First-principles data

When tetragonal LiSbS2 [P4/mmm, no. 123] is calculated with GGA-PBEsol, the formation energy is -0.69 eV/atom.
When hexagonal Zr4CdAlC2 [P-6m2, no. 187] is calculated with PET-OMat-S (machine-learned potential), the formation energy is -0.65 eV/atom.
When tetragonal LiAlSn2P4 [I-4, no. 82] (at 6 gigapascals) is calculated with GGA-PBE, the lattice constant a is 5.531 Å, the lattice constant c is 11.22 Å, the density is 3.822 g/cm³, the mean distance to the nearest neighbour is 2.363 Å, the shortest distance from Al to its first shell of neighbours is 2.341 Å and the longest distance from Al to its first shell of neighbours is 2.341 Å.
We ran r²SCAN on SrPd2As2 [I4/mmm] (remark: without LO-TO splitting) and found that its highest zone-center phonon frequency is 197 cm-1.